- the reaction CHCCCHO* → CHCCCO* + H* on Ir(100): optB88-vdW//rev-vdW-DF2 (remark: the same calculation in rev-vdW-DF2 missed its lab check) transition-state energy relative to the adsorbed reactant 0.67 eV
- wurtzite AlN (P63mc), Ca on Al's site next to a vacancy of Al, net spin 1 μB at charge -1 and 2 μB at charge -2, in a metastable form at charge -2: r²SCAN (remark: the spin is unsure; a lower electronic state was found; the pair isn't bound at some charges; such values missed their lab check) Franck–Condon shift d_FC in charge state -1, from the geometry of charge state -2 1.22 eV, HR factor, q = -1, starting at the q = -2 geometry 26, 1D effective phonon energy ħΩ, charge -1, -1/-2 CCD 43 meV, Franck–Condon shift d_FC in charge state -2, from the geometry of charge state -1 1.19 eV, HR factor, q = -2, starting at the q = -1 geometry 24, 1D effective phonon energy ħΩ, charge -2, -1/-2 CCD 44 meV
- m-HfO2, Y–F complex (Y_Hf–F_O), charge +1, spin 1/2, on the O site with 3 Hf at a mean 2.08 Å, about C1 symmetry, nucleus: Hf with 7 O at 2.04 to 2.25 Å, 3.49 Å from the atom with the most spin: HSE (remark: the isotropic part lacks core polarization) principal component of A(¹⁷⁷Hf) with the smallest absolute value -4.03 MHz, ¹⁷⁷Hf HFC principal value A_ii (second largest in magnitude) -4.14 MHz, largest-magnitude principal value of the ¹⁷⁷Hf hyperfine tensor -4.29 MHz
- zinc-blende SiGe (F-43m), P on Si's site next to a vacancy of Ge, an ordered alloy, net spin 0 μB at charge -1 and 1 μB at charge -2: r²SCAN (remark: the same atoms are lower as another defect; one charge would lose its carrier to a band; such barriers missed their lab check, and real ones can be far lower) classical thermal barrier for electron capture from the 1D configuration-coordinate model, starting charge state -1 0.06 eV, Marcus-theory energy barrier to electron capture, initial charge -1 0.05 eV
- ZnO (space group P63mc) with 1.39% B occupancy of the Zn sites (5.9×10²⁰ B atoms per cm³), periodic charge-neutral doping, pristine r2SCAN lattice constants, SOC not included: TASK on r²SCAN geometries (remark: the same calculation in HSE06 missed its lab check) theoretical band gap change of the undoped host at the same electron concentration in a jellium background -0.029 eV, optical band gap widening (undoped host, same electron concentration, jellium background) 0.857 eV, conductivity effective mass of the undoped host with an equal electron concentration in jellium 0.397 m₀, unscreened ħω_p (undoped host, same electron count, jellium background) 1.43 eV
- W(001)/orthorhombic Hf0.5Zr0.5O2/W(001) stack, Zr atom (bonded to 5 O at 2.03 to 2.33 Å and 1 H at 2.11 Å; bonded to the added H; 3.0 Å into the orthorhombic Hf0.5Zr0.5O2 from the electrode's outer plane that the polarization points away from) at interstitial H (1.5 Å into the orthorhombic Hf0.5Zr0.5O2 from the electrode's outer plane that the polarization points away from) in a stack: LAK ΔSCF on r²SCAN geometries (remark: atoms' shifts narrowly missed their lab check; one small model of the interface; a final state screened by an electron from the metal, up to 1 eV under the poorly screened one; the oxide's binding energies are probably too high) Zr 3d core-level shift relative to the free ZrF4 molecule (solid BE from E_F, molecular BE from E_vac) -9.59 eV
- adsorbed cyclo-C(CH3)(O)CHCCHCH on the (100) surface of rhodium: RPBE//rev-vdW-DF2 (remark: the same calculation in rev-vdW-DF2 missed its lab check) reaction energy to form it from the gases CH4, H2O and H2 8.14 eV
- gaseous PdBr, name: palladium monobromide: binary-encounter-Bethe (BEB) theory on G0W0 levels//ωB97X-D3(BJ) (remark: not checked against measurements) total electron impact ionisation cross-section at 70 eV 11.2 Å², total electron impact ionisation cross-section at 100 eV 10.8 Å², total electron impact ionisation cross-section at 200 eV 8.55 Å², total electron impact ionisation cross-section at 500 eV 5.07 Å², total electron impact ionisation cross-section at 1000 eV 3.09 Å²
- gaseous PdF(acac)⁺, doublet, cation of: (acetylacetonato)fluoropalladium: ωB97X-D3(BJ) Hirshfeld charge q(Pd) 0.82 e, Hirshfeld charge q(F) -0.35 e, total Hirshfeld charge of the acac fragment 0.53 e, spin population (Hirshfeld) of the palladium atom 0.03, spin population (Hirshfeld) of the fluorine atom 0.00, Hirshfeld spin population on the acac ligand 0.97
- clean W(110) surface, Zr atom (bonded to 4 N) of intact adsorbed Zr(NMe2)4, surface concentration Γ = 0.88 nm⁻²: RPBE ΔSCF on r²SCAN+rVV10 geometries (remark: its lab check passed, but had no case like this; its calibration, in a metal, may not carry over; at best metastable, as a reacted form is lower; less sure for a transition metal in a compound) Zr 3d5/2 binding energy (referenced to the Fermi level, calibrated to one measured line) 179.66 eV
- non-crystalline In–Ga–Zn oxide with [In]:[Ga]:[Zn] = 1:4:1, O atom (bonded to 3 Ga and 1 Zn; 3.49 Å from the defect) at an O vacancy holding two H (charge +2; as one H on metal and a hydroxyl; the missing O was bonded to 3 Ga and 1 Zn; nearest metals Ga at 1.8 Å, Ga at 2.0 Å, Ga at 2.4 Å, Zn at 2.7 Å and Ga at 3.5 Å): LAK on r²SCAN geometries (remark: such values missed their lab check; a learned potential made the glass) ¹⁷O QCC (C_Q) -3.25 MHz
- Si2H6 on Si-terminated tetragonal MoSi2(112) with 1.8 C6H6 nm⁻² preadsorbed, slab cell with a surface area of 1.65 nm²: r²SCAN+rVV10//rev-vdW-DF2 (remark: the same calculation in rev-vdW-DF2 missed its lab check on clean surfaces) adsorption energy E_ads (negative = bound) -0.49 eV
- amorphous phase of GeSe, reaction Ge-Ge + H2O → Ge-OH + H-Ge of one molecule with one Ge-Ge bond, one typical bond, r = 2.47 Å, attacked Ge with CN_Se = 2 and CN_Ge = 2, leaving Ge with CN_Se = 2 and CN_Ge = 2, leaving-atom angles to the bond 91°/102°/151°: r²SCAN on r²SCAN+rVV10 geometries (remark: not checked against measurements; a learned potential made the glass) initial-state energy (molecule next to the bond) referenced to the free gas and the bare glass -0.34 eV
- (0001) surface of β-Si3N4 covered with NH2 (6.0 nm⁻²) and NH (6.0 nm⁻²), reaction N-Zr(C5H5)(NMe2)2* + N2H4 → N-Zr(C5H5)(NMe2)(NHNH2)* + HNMe2 (co-reactant's ligand exchange; following N-H* + ZrCp(NMe2)3 → N-Zr(C5H5)(NMe2)2* + HNMe2; the grafted Zr is bonded to one NH of the surface), A_cell = 1.50 nm²: HSE06-D3(BJ)//r²SCAN+rVV10 (remark: r2SCAN+rVV10 missed its lab check on barriers) reaction barrier with respect to the adsorbed initial state 0.93 eV, TS energy relative to isolated reactants 0.43 eV, backward activation energy from the adsorbed product complex 0.43 eV, overall energy barrier including desorption (largest rise from any state to a subsequent one) 0.93 eV
- rhombohedral Sb2Te3, Nb replacing Sb: HSE distance between Nb and its nearest neighbor Te in the +2 charge state 2.79 Å, displacement of Nb from the lattice site in charge state +2 0.22 Å, distance between Nb and its nearest neighbor Te in the +1 charge state 2.82 Å, displacement of Nb from the lattice site in charge state +1 0.20 Å, distance between Nb and its nearest neighbor Te in the 0 charge state 2.84 Å, displacement of Nb from the lattice site in charge state 0 0.19 Å
- α-cristobalite SiO2(101) with 4.9 single silanols per nm², surface O atom (bonded to H and Si, and to Hf of the adsorbate; level with the adsorbate-free surface's top heavy atom) beside the adsorbed product of the step O-Hf(NEt2)3* + H → O-Hf(NEt2)2* + HNEt2 (earlier: Hf(NEt2)4 binds at O-H and loses NEt2 as HNEt2), coverage 0.61 per nm²: r²SCAN on r²SCAN+rVV10 geometries (remark: the product may have lower forms) O Bader charge (ground state) -1.50 e, Bader charge of O with the core hole (hole charge included) -1.11 e
- Si(111), with one OH on each top Si atom, ordered monolayer of the aminosilane C10H17NSi (O-H* + R-SiMe2(NMe2) → O-SiMe2R* + HNMe2, R = phenyl): r²SCAN+rVV10 on rev-vdW-DF2 geometries (remark: this kind of calculation missed its lab check; at one density or more, includes a rearrangement of the surface) surface density that minimises the energy per adsorbed molecule (2.23, 2.61 and 3.13 compared) 2.23 molecules/nm²
- θ-Al2O3 (C2/m), F on O's site next to interstitial H, charge -1, spin 1/2, on the O site with 3 Al at a mean 1.83 Å, about C1 symmetry, nucleus: Al with 4 O at 1.78 to 1.83 Å, 2.61 Å from the atom with the most spin: DD-PBE0 on HSE06 geometries (remark: this charge is never the stable one) ²⁷Al quadrupolar coupling constant 3.95 MHz, spin-up minus spin-down electron count in the atom's Voronoi cell 0.184 electrons
- Ge(110), with one H on each top Ge atom, after adsorbing 1.5 H per nm², removal of one surface atom as GeH4(g), 1.36 nm² cell: rev-vdW-DF2//r²SCAN+rVV10 (remark: not checked against measurements; a rebuilt layer, which a real surface needn't reach; an upper bound) lowest removal energy found among the sites, with any ligands supplied by the surface 1.54 eV
- acid hydrolysis of the Si-C bond of Si(OH)3-C2H5 by H3O⁺ in water (cluster model of an as-deposited or plasma-treated low-k film), 3 additional explicit water molecules, 1 M etchant, dissociative pathway: LC-ωPBE-D3(BJ)/SMD//B3LYP-D4 (remark: this method missed its lab check; no saddle was found, so a constrained structure stands in for it; probably too high, as the hydronium must stay beside the bond) free energy of the second transition state (formation of the Si–O bond) relative to the isolated reactants at 25 °C 153.8 kJ/mol
- Ga2O3 (amorphous), O atom (neighbours Ga at 1.80 Å (which has 4 O), Ga at 1.96 Å (5 O), Ga at 1.98 Å (5 O)), quenched configuration 7, free of defects, after an energy-lowering rearrangement, broadening width 1 eV, measured ZnO peak used as the energy calibration standard: r²SCAN with a full core hole (remark: not checked against measurements; a learned potential made the glass) O K-edge XANES peak height (absolute cross section, peak 1 of 2) 1.44 Mb, O K-edge XAS peak cross-section (peak 2 of 2) 0.61 Mb
- gas-phase dissociation Pt(NH2)(acac) → Pt(acac) + NH2, acac: acetylacetonato: PBE0-D3(BJ)//ωB97X-D3(BJ) (remark: not checked against measurements) D_0 3.60 eV
- RuAl (Pm-3m), nickel atoms randomly occupying ruthenium lattice sites, Ru-site fraction 24%, overall site fraction 11.8/100: GGA-PBEsol typical spacing from one nickel atom to the closest other nickel atom 2.95 Å, typical separation of Ni from its nearest Ru neighbour 2.90 Å, typical separation of Ni from its nearest Al neighbour 2.54 Å, typical spacing from one ruthenium atom to the closest other ruthenium atom 2.95 Å, typical separation of Ru from its nearest Al neighbour 2.53 Å, typical spacing from one aluminum atom to the closest other aluminum atom 2.93 Å
- rutile TiO2 with 1 Ti replaced by Bi and 1 interstitial hydrogen in a supercell of 16 formula units, lowest in energy of the arrangements tried, relaxed to σ_ij = 0, P1 space group, indexed on the ideal rutile cell with a ≤ b: GGA-PBEsol (remark: the same calculation in PBEsol on the r2SCAN+rVV10 structure missed its lab check; the rutile cell can't hold a distortion that may lower it) optical relative permittivity parallel to a 7.13, ε_∞ along b 7.17, ε^∞_cc 8.44
- gas-phase silylation Rh(EtCp)(cod) + SiH4 → Rh(SiH3)(cod) + EtCpH, EtCpH: 1-ethylcyclopentadiene, cod: 1,5-cyclooctadiene: r²SCAN-D4//ωB97X-D3(BJ) (remark: not checked against measurements; part of the path wasn't followed, so the barrier may be higher; a lower saddle may exist) ΔH_TS (298 K, singlet, step 2 of 2, vs. separated reactants) 116.9 kJ/mol
- hexagonal La2O3 (P-3m1), Hf on La's site next to a vacancy of La, charge -1, spin 1/2, about C1 symmetry, nucleus: O with 1 Hf at 2.09 Å, 1 O at 2.20 Å and 2 La at 2.41 to 2.56 Å, part of the defect, 2.2 Å from the atom with the most spin: r²SCAN on HSE06 geometries (remark: this charge is never the stable one; not fully relaxed) oxygen-17 quadrupole coupling constant (QCC) -6.99 MHz, spin-up minus spin-down electron count in the atom's Voronoi cell 0.454 electrons
- As on Ga's site near the interface of Al2O3 on As-terminated In0.5Ga0.5As(001), 5.4 Å into the In0.5Ga0.5As from interface 2, the lower As-terminated (001) face of In0.5Ga0.5As against Al2O3, at a site bonded to 4 As: HSE (remark: one site in one model; one charge is only metastable; this method missed its lab check) defect transition level (0/-1) above E_V of In0.5Ga0.5As 1.11 eV, E_C − E_t (0/-1, In0.5Ga0.5As) -0.59 eV, E_t − E_v (0/-1), a-Al2O3 4.69 eV, E_CBM(a-Al2O3) − ε(0/-1) 0.74 eV
- non-crystalline In–Ga–Zn oxide with [In]:[Ga]:[Zn] = 3:1:2, O atom (bonded to 2 In, 1 Ga and 1 Zn; 2.67 Å from the defect) at interstitial H (charge -1; as H on metal; nearest metals In at 1.8 Å, Zn at 2.0 Å, Ga at 2.7 Å, In at 2.8 Å and Zn at 2.9 Å): HSE06 on r²SCAN geometries (remark: such values missed their lab check; a learned potential made the glass; usually not the lowest form at this charge; includes a lasting rearrangement of the glass) ¹⁷O QCC (C_Q) -3.35 MHz
- gas-phase insertion TaH3Cp2 + GeH2 → TaH2(GeH3)Cp2: transition-state theory with Eckart tunneling on PBE0-D3(BJ)//ωB97X-D3(BJ) (remark: the same calculation in ωB97M-V missed its lab check on rates; in ωB97M-V at 300 °C it's limited by collisions, so only an upper bound; overstated, as the saddle lies below the reactants; may be far slower at low pressure) base-10 logarithm of the limiting high-pressure rate constant k_∞ in cm³ molecule⁻¹ s⁻¹ at 100 °C -9.5, base-10 logarithm of the limiting high-pressure rate constant k_∞ in cm³ molecule⁻¹ s⁻¹ at 200 °C -9.5, base-10 logarithm of the limiting high-pressure rate constant k_∞ in cm³ molecule⁻¹ s⁻¹ at 300 °C -9.5, base-10 logarithm of the limiting high-pressure rate constant k_∞ in cm³ molecule⁻¹ s⁻¹ at 400 °C -9.4
- clean Ru(0001) surface, band of the Ru-C stretch of C bonded to Ni, O and Ru (mixed with the motion of the slab's own bonds; skeletal bend at Ni bonded to three C and three Ru; 2 modes per cell) at the reacting site after the step Ni(CO)4 → Ni(CO)3* + CO*, 1.0 nm² per periodic cell: r²SCAN+rVV10 (remark: the product may have lower forms) average bond length for the stretching mode 1.927 Å, k_∥ (Cartesian, interatomic, along the bond) 8.9 eV/Å², fraction of the band's vibrational character from the assigned motion 47 %
- ScAl (Pm-3m), vacancy-mediated migration of Pt, substitutional on the Al site, paired with V_Al: optB86b-vdW on r²SCAN geometries (remark: not checked against measurements) solute–vacancy binding energy (positive = attractive) 0.34 eV
- one H2 molecule on free-standing graphene with a divacancy, at the transition state for passing through: r²SCAN+rVV10 (remark: the molecule can also react with the sheet) pore expansion (mean in-plane displacement of the nearest atoms away from the guest) 0.09 Å